Ti₃Ni₄ (R3̄, no. 148), Zr-on-Ni substitution (8-fold site), doped with 12.5% zirconium | PBEsol+DMFT | largest long-lived d-shell local moment in the paramagnetic state: 0.134 μB | largest equal-time local magnetic moment of any d shell: 1.642 μB
CaMgSb (I4/mmm, no. 139), (100) surface, 8.8 Å thick | DFT-PBEsol | workfunction: 3.66 eV
rhombohedral lanthanum aluminium oxide (R3̄c, no. 167), W-on-Al substitution, 1-in-8 replacement | hybrid DFT (HSE06) (remark: doubtful: differences from other cells or methods may come from unequal k-meshes, smearings or other settings) | maximum atom-resolved spin moment: 1.498 μB
LaTi2AlO6 (Pmc21), neutral O vacancy (site 3 of 4), 40-atom cell | DFT (r2SCAN) | electronic density of states near the Fermi level (within about 0.4 eV): 0.461 states/eV per atom